Calculated properties

According to r²SCAN+rVV10, Rb3UTe4 (P2/c) has a nearest-neighbour bond length d(U–Te) of 2.94 Å and a nearest-neighbour bond length d(Rb–Te) of 3.50 Å.
At the r²SCAN level, Co4Ni4Pt5 (I4/m, No. 87) shows a N_3d(EF) of Co in states/(eV·Co atom) of 0.90, a N_3d(EF) of Ni in states/(eV·Ni atom) of 0.60 and a N_5d(EF) of Pt in states/(eV·Pt atom) of 0.32.
At the r²SCAN+rVV10 level, Na6MgBr6Cl2 (Fm-3m, No. 225) shows a nearest-neighbour bond length d(Mg–Br) of 2.70 Å and a nearest-neighbour bond length d(Na–Cl) of 2.88 Å.
According to r²SCAN, Tb2GeTaN5 (Cmc21, No. 36) has a valence-band separation Ev1 − Ev2 of 0.03 eV.
At the r²SCAN+U level, BaMoAsO6 (P312, No. 149) shows an electron effective mass for density of states calculations of 11 mₑ, an effective density of states in the conduction band at room temperature of 8.6e+20 cm⁻³, a splitting between the lowest CB and the next like-spin CB of 0.08 eV, an effective mass of holes of 4.1 mₑ, a density of states effective mass of holes of 4.8 mₑ and a valence band effective density of states Nv at room temperature of 2.6e+20 cm⁻³.
At the HSE level, CsRb2GeF7 (P4/mbm, No. 127) shows a computed Eg of 6.75 eV.
According to r²SCAN, CuPd2Te2 (Ibam) has an ε2^inter(0.5 eV) of 92, an ε2^inter(0.75 eV) of 56, an ε2^inter(1 eV) of 36, an ε2^inter(1.25 eV) of 21, an ε2^inter(1.5 eV) of 14 and an ε2^inter(2 eV) of 9.8.
According to r²SCAN, Ca2FeIr3Ga4 (P-4m2) has a N_3d(EF) of Ca in states/(eV·Ca atom) of 0.20, a N_3d(EF) of Fe in states/(eV·Fe atom) of 0.69, a N_5d(EF) of Ir in states/(eV·Ir atom) of 0.37, a N_4s(EF) of Ga in states/(eV·Ga atom) of 0.052 and a N_4p(EF) of Ga in states/(eV·Ga atom) of 0.30.
At the r²SCAN+U level, TaMoO5 (C2/c) shows an electron effective mass for density of states calculations of 1.6 mₑ, an effective density of states in the conduction band at room temperature of 5.2e+19 cm⁻³, a splitting between the lowest CB and the next like-spin CB of 0.14 eV, an opposite-spin CB edge relative to the overall CB minimum of 0.50 eV, an effective mass of holes of 1.4 mₑ and a density of states effective mass of holes of 2.1 mₑ.
At the HSE level, GeSi2As3 (C2/m, No. 12) shows a computed Eg of 1.25 eV.
According to r²SCAN, ZrTi2Ni2Pd2As4 (Pm, No. 6) has a formation energy per atom of -0.78 eV atom⁻¹.
At the r²SCAN level, Bi3O2F5 (Pnma, No. 62) shows a computed minimum direct band gap of 3.97 eV and a computed band gap in the presence of spin-orbit coupling of 3.45 eV.